First-principles data

Calculations on ZrRbCsCl6 in #216 with DFT-PBE yield a direction-averaged optical dielectric constant of 2.776.

Calculations on Ag2SrSi2 in #139 (+2% biaxial strain in the (001) plane, other dimensions held) with DFT-PBEsol yield an avg. NN distance rNN of 2.663 Å, a minimum distance from Sr to its nearest neighbors of 3.345 Å and a first-shell Sr bond distance (max.) of 3.409 Å.

Calculations on AlGaInAs3 in #44 (-1.5% biaxial strain in the (100) plane) with DFT-PBE yield a computed bandgap of 0.32 eV.

Calculations on SnCsBr3 in #221 (on the lattice of CsSnI3) with PBE+SOC yield a GH of 5.17 GPa, a Hill-averaged Young's modulus of 12.33 GPa, a stiffness matrix element C11 of 15.04 GPa, a stiffness matrix element C12 of 2.47 GPa and a stiffness matrix element C44 of 4.54 GPa.